Calculated properties

Q: What does a mean-field microkinetic model on r2SCAN+rVV10//rev-vdW-DF2 (worse than guessing on published processes) give for the thermal Ru(cymene)(chd)/O3/H2 ALD process for Ru on Ru(10-15) (doses: 10 Pa for 2 s then 100 Pa for 10 s then 100 Pa for 10 s, with 5 s purges, chd: 1,3-cyclohexadiene, cymene: p-cymene) (remark: this model missed its lab check; every site acts as a step edge in the model; the precursor already loosens a ligand as it lands; the model has no sink for the precursor's carbon, so any that stays limits growth; no growth of Ru; that may be false, as this functional puts deposition too far uphill)?
A: The net Ru GPC at 100 °C is 0.014 atoms/nm².